First-principles data

## rhombohedral O3RhSc in R3c, rhombohedral
r2SCAN+rVV10 results
E_form: -2.41 eV atom⁻¹

## KAlH4 in P3
r2SCAN meta-GGA results
E_form: -0.24 eV atom⁻¹
experiment: KAlH4 (Pnma): formation enthalpy = -183.7 kJ/mol (single crystal, 298 K)

## tetragonal Al2FeRh in I4/mmm, tetragonal
r2SCAN meta-GGA results
E_form: -0.68 eV atom⁻¹

## trigonal SSeTa in P3m1, trigonal
DFT-LDA results
E_form: -0.98 eV atom⁻¹

## LuZr2Be3B3 in P-6m2
r2SCAN meta-GGA results
E_form: -0.52 eV atom⁻¹

## orthorhombic ClInTe in Pnnm, orthorhombic
optB86b-vdW results
E_form: -0.74 eV atom⁻¹

## RuSi4 in R-3m
r2SCAN meta-GGA results
E_form: 0.00 eV atom⁻¹

## orthorhombic BeO2Sr in Cmce, orthorhombic
r2SCAN meta-GGA results
E_form: -2.98 eV atom⁻¹

## monoclinic HfO8Sn2Zr in P2, monoclinic
r2SCAN meta-GGA results
E_form: -2.78 eV atom⁻¹

## Li4O(SO4) in F-43m
r2SCAN+rVV10 results
E_form: -1.97 eV atom⁻¹

## Cu7Si3 in Im-3m
r2SCAN meta-GGA results
E_form: 0.14 eV atom⁻¹

## diaspore (AlO(OH)) in Pnma
r2SCAN meta-GGA results
E_form: -2.51 eV atom⁻¹
experiment: formation enthalpy = -999.4 kJ/mol (diaspore, 298.15 K)

## monoclinic HgS2Sr in C2/m, monoclinic
HSE06 hybrid DFT results
E_form: -1.28 eV atom⁻¹

## Hf2AsTe4Br in Pmm2
rev-vdW-DF2 results
E_form: -0.55 eV atom⁻¹

## tetragonal AgAlI4 in I41/a, tetragonal
r2SCAN+rVV10 results
E_form: -0.61 eV atom⁻¹

## orthorhombic Na3PdSr in Cmcm, orthorhombic
r2SCAN+rVV10 results
E_form: -0.20 eV atom⁻¹